Calculated properties

[r2SCAN meta-GGA] tetragonal B1 Fe1 N1 O1 (P4/nmm): reflectivity for light of wavelength 450 nm = 25 %, reflectivity for light of wavelength 550 nm = 27 %, reflectivity for light of wavelength 633 nm = 35 %, reflectivity for light of wavelength 650 nm = 37 %
[r2SCAN meta-GGA] orthorhombic Pt2 Sb1 Sn1 (Pmma) (remark: metallic, and in good metals electrons carry most of the heat): bulk/shear modulus ratio = 3.34, compressional wave velocity = 3.93 km s⁻¹, transverse elastic wave velocity v_t = 1.82 km s⁻¹, average sound speed v_avg = 2.05 km s⁻¹, θ_D = 223 K, κ_ph,min = 0.56 W/(m K)
[r2SCAN+U] Li2AgPuBr8 (P-1): V_zz(Li) = 0.065 ×10²¹ V/m², (V_xx − V_yy)/V_zz at the Li site = 0.09, Li quadrupolar coupling constant C_Q (absolute value) = 0.063 MHz, maximum lithium nuclear quadrupole resonance (NQR) frequency = 0.032 MHz, V_zz(Ag) = -1.96 ×10²¹ V/m², (V_xx − V_yy)/V_zz at the Ag site = 0.84
[HSE06 hybrid DFT] monoclinic Br8 Cs1 Fe2 Li1 (C2/m): computed minimum direct energy gap = 2.93 eV
[r2SCAN meta-GGA] tetragonal In3 Mo1 Pt12 (P4/mmm): volume = 15.9 Å³/atom
[r2SCAN+rVV10 shifted to the HSE06 gap] tetragonal Br5 Fr2 Pd1 (P4/mmm): n(E ⊥ c) at 589 nm = 2.22, refractive index at 589 nm for light polarized along c = 0.10
[r2SCAN meta-GGA] orthorhombic Na2 Si1 Zn1 (Cmcm): mean net atomic charge of Na from Bader analysis = 0.80 e, mean net atomic charge of Zn from Bader analysis = -0.30 e, mean net atomic charge of Si from Bader analysis = -1.30 e
[GW (G0W0 from r2SCAN)] tetragonal Al1 In1 Te4 Zn1 (I-4): computed minimum direct energy gap = 2.24 eV, quasiparticle residue at the top of the valence band = 0.78, quasiparticle weight at the conduction band minimum = 0.79, computed band gap including spin-orbit coupling = 1.95 eV, computed E_g^dir (with SOC) = 1.98 eV
[r2SCAN meta-GGA] DyTi2Ga4 (I4/mmm): K_0 = 103 GPa
[r2SCAN+rVV10] monoclinic Ag1 Cl6 K1 Sc1 (C2): shortest Sc–Cl distance = 2.41 angstrom, shortest Ag–Cl distance = 2.46 angstrom, shortest K–Cl distance = 3.08 angstrom
[r2SCAN meta-GGA] tetragonal In4 Mg1 Rh1 (I4/mcm) (remark: metallic, and in good metals electrons carry most of the heat): bulk/shear modulus ratio = 3.55, compressional wave velocity = 3.62 km s⁻¹, transverse elastic wave velocity v_t = 1.64 km s⁻¹, average sound speed v_avg = 1.85 km s⁻¹, θ_D = 197 K, κ_ph,min = 0.49 W/(m K)
[r2SCAN+rVV10] monoclinic K3 Np1 Sb2 Se6 (C2/m): heat of formation = -1.13 eV atom⁻¹
[r2SCAN+rVV10 shifted to the HSE06 gap] tetragonal Ag5 Br8 Ga1 (I-4m2): direct absorption edge (α = 1 μm⁻¹) = 3.03 eV, computed absorption edge offset above E_g = 0.21 eV, direct absorption edge (α = 10 μm⁻¹) = 4.10 eV, α_dir(589 nm) = 0.00 per μm, ideal solar cell efficiency η (thickness L = 0.5 μm, direct absorption) = 3.8 %
[r2SCAN meta-GGA] cubic Fe3 Ge1 (Pm-3n): interband ε_2 at 0.5 eV = 52, interband ε_2 at 0.75 eV = 35, interband ε_2 at 1 eV = 27, interband ε_2 at 1.25 eV = 26, interband ε_2 at 1.5 eV = 31, interband ε_2 at 2 eV = 29
[r2SCAN meta-GGA] rhombohedral Eu1 P2 Zr1 (R-3m): 5d-projected electron count per Eu site in the occupied bands = 1.9, 4f-projected electron count per Eu site in the occupied bands = 6.7, occupied Eu 4f band center relative to the Fermi level = -0.30 eV, 4d-projected electron count per Zr site in the occupied bands = 2.8, 3p-projected electron count per P site in the occupied bands = 3.8, occupied P 3p band center relative to the Fermi level = -2.71 eV
[r2SCAN meta-GGA] cubic Cu1 Rh1 Ru1 Ta1 (F-43m): computed band gap E_g = 0.00 eV
[r2SCAN meta-GGA] monoclinic Cu1 Pt1 Ti2 (P21/m): K_0 = 163 GPa
[r2SCAN meta-GGA] orthorhombic In1 Rh6 Sc5 (Cmmm): mean net atomic charge of Sc from Bader analysis = 1.58 e, mean net atomic charge of Rh from Bader analysis = -1.38 e, mean net atomic charge of In from Bader analysis = 0.38 e
[r2SCAN shifted to the HSE06 gap] monoclinic Cd2 K2 O6 Po1 (C2/m): computed absorption edge offset above E_g = 0.63 eV, direct absorption edge (α = 10 μm⁻¹) = 3.76 eV, α_dir(589 nm) = 0.00 per μm, ideal solar cell efficiency η (thickness L = 0.5 μm, direct absorption) = 4.5 %
[r2SCAN+rVV10] triclinic C11H12N2OS (P-1): C45 = 0.3 GPa, C46 = -2.2 GPa, C56 = 0.3 GPa
[r2SCAN meta-GGA] orthorhombic Ga1 Ni1 Tm1 (Pnma): mean net atomic charge of Tm from Bader analysis = 1.53 e, mean net atomic charge of Ni from Bader analysis = -1.00 e, mean net atomic charge of Ga from Bader analysis = -0.53 e
[r2SCAN meta-GGA] monoclinic Ac2 Cd1 K3 O6 (C2/m): net μ_spin (SOC) = 0.84 μB per formula unit
[r2SCAN+U] monoclinic Cs1 F6 Fe1 Tl2 (P21/c): 5p-projected electron count per Cs site in the occupied bands = 5.9, centre of gravity of the occupied Cs 5p states with respect to the top of the valence band = -6.01 eV, 6s-projected electron count per Tl site in the occupied bands = 1.9, centre of gravity of the occupied Tl 6s states with respect to the top of the valence band = -2.02 eV, 6p-projected electron count per Tl site in the occupied bands = 0.4, centre of gravity of the occupied Tl 6p states with respect to the top of the valence band = -2.82 eV
[r2SCAN meta-GGA] La3Fe2 (C2/m): partial DOS of La 5d states at E_F per eV and La atom = 0.92, partial DOS of La 4f states at E_F per eV and La atom = 0.10, partial DOS of Fe 3d states at E_F per eV and Fe atom = 0.62